DFT results

a-SiCN:H (21 at.% H, Si46N32C26H28), one NH3 molecule, at one cell's lowest site, centred 2.33 Å from the nearest atom of the undisturbed glass, closest contact N to H 2.18 Å / rev-vdW-DF2 on r²SCAN+rVV10 geometries (remark: not checked against measurements; the glass is a bond-switching model; for the intact gas, which may also react with the glass) / E_sol (vs. free gas, < 0 if bound): -0.70 eV
amorphous SiO2, one H2O molecule, at one cell's lowest site, centred 2.94 Å from the nearest atom of the undisturbed glass, closest contact H to O 2.23 Å / r²SCAN+rVV10 (remark: not checked against measurements; a learned potential made the glass) / E_sol (vs. free gas, < 0 if bound): -0.58 eV / zero-point energy correction to the solution energy: 0.07 eV
amorphous SiBCN containing 8 atomic percent hydrogen (modeled as Si28B24N54C8H10), one H2O molecule, at one cell's lowest site, centred 2.12 Å from the nearest atom of the undisturbed glass, closest contact O to Si 1.86 Å / rev-vdW-DF2 on r²SCAN+rVV10 geometries (remark: not checked against measurements; the glass is a bond-switching model; for the intact gas, which may also react with the glass) / E_sol (vs. free gas, < 0 if bound): -0.83 eV
Mg_i in amorphous W2C, relaxed from the largest voids, mean over sites / RPBE on r²SCAN geometries (remark: not checked against measurements; a learned potential made the glass) / E_sol (ref. bulk Mg): 0.94 eV
tetragonal CuAl2 (I4/mcm), Cu-site Zn (Zn_Cu), rich limits set by the pure elements or spontaneous vacancies, ignoring other compounds / RPBE on r²SCAN geometries (remark: not checked against measurements) / solution energy of Zn under Cu-rich conditions, relative to bulk Zn: 0.56 eV / solution energy of Zn under Al-rich conditions, relative to bulk Zn: 0.11 eV
additional Zn atom in F-doped silica glass (SiOF) with 7% F, charge +2, Fermi level at mid-gap, mean over cells' lowest sites / PBEsol on r²SCAN geometries (remark: not checked against measurements; the glass is a bond-switching model) / E_sol (ref. bulk Zn): 3.21 eV / solution energy relative to a free Zn atom: 1.63 eV
hydrogenated amorphous silicon nitride (a-SiN:H, 20 at.% H, Si44N62H26 supercell), one HF molecule, at one cell's lowest site, centred 2 Å from the nearest atom of the undisturbed glass, closest contact H to N 1.57 Å / PBE0-D3(BJ) on r²SCAN+rVV10 geometries (remark: not checked against measurements; the glass is a bond-switching model; for the intact gas, which may also react with the glass) / E_sol (vs. free gas, < 0 if bound): -0.53 eV
amorphous AlN, one Ne atom, at one cell's lowest site, centred 2.26 Å from the nearest atom of the undisturbed glass, closest contact Ne to N 2.39 Å / r²SCAN on r²SCAN+rVV10 geometries (remark: not checked against measurements; a learned potential made the glass) / E_sol (vs. free gas, < 0 if bound): 1.17 eV
an extra Rh atom in amorphous Ta2N, relaxed from the largest voids, mean over sites / RPBE on r²SCAN geometries (remark: not checked against measurements; a learned potential made the glass) / E_sol (ref. bulk Rh): -0.69 eV
hexagonal MoP (P-6m2), interstitial Ru atom (Ru_i) / optB86b-vdW on r²SCAN geometries (remark: not checked against measurements) / dissolution energy of Ru, referenced to bulk Ru: 5.47 eV
cubic Cu (Fm-3m), interstitial N atom (N_i), most stable site, N next to 6 Cu, N taken from NH3 with release of H2 / RPBE on rescaled r²SCAN geometries (remark: the same calculation in r2SCAN missed its lab check on heats of solution) / solution energy E_sol excluding zero-point energy: 3.18 eV / energy of solution corrected for zero-point vibrations using r2SCAN frequencies: 2.77 eV
TiAl3 (I4/mmm), Cl trapped at a vacancy of Ti, Cl next to 3 Ti and 9 Al, one Al atom moved from its own site to a site of Ti, including the vacancy's formation, Cl taken from Cl2 gas, removed Ti referred to the pure element / RPBE on rescaled r²SCAN geometries (remark: not checked against measurements) / solution energy E_sol excluding zero-point energy: 3.12 eV / energy of solution corrected for zero-point vibrations using r2SCAN frequencies: 3.15 eV